Simulation summary

Na₂Cr₉O₁₉ (space group C2/m) | PBE+U | volume per atom 11.3 Å³/atom
NaCl-type vanadium monohydride | PBE | density 5.622 g/cm³ | ⟨d_NN⟩ 1.972 angstrom | lattice constant a 3.945 angstrom | mean distance between the hydrogen site and the 6 closest atoms 1.972 angstrom; vs lab value: VH (phase not stated): density 5.4 g/cm³